Simulation summary

Compound	Symmetry	Case	Method	Remark	Isotropic ¹⁷O hyperfine coupling a [MHz]	Axial ¹⁷O hyperfine coupling b (A∥ = a + 2b) [MHz]
monoclinic HfO2	P21/c	La on Hf's site next to Zr on Hf's site, charge +1, spin 1, about C1 symmetry, nucleus: O with 1 Zr at 2.05 Å, 1 Hf at 2.22 Å, 1 O at 2.29 Å and 1 La at 2.34 Å, with the most spin	r2SCAN on HSE06 geometries	in a test radical the isotropic part was over 25% off the all-electron value	-39.8	-36.1